Computed values

At the DFT (r2SCAN) level, W diffusion along the [11̄00] symmetric tilt boundary with a (112̄2) boundary plane in hcp Ru (remark: this method missed its lab check) shows a migration barrier of the pair of substitutional W and a vacancy on Ru sites (along [1-100]) of 2.01 eV and a migration barrier of the pair of substitutional W and a vacancy on Ru sites (along [11-2-3]) of 1.41 eV.